First-principles data

crystal	space group	functional	interband ε$_2$ at 3 eV	interband ε$_2$ at 5 eV
Cu3In	Pmmn	r²SCAN	15	5.7